DFT results

Calculations on NaLaTiO4 [P4/nmm] with r2SCAN yield a density of 4.91 g/cm³, an energy above competing phases of 2 meV/atom and a cohesive energy of 6.25 eV/atom.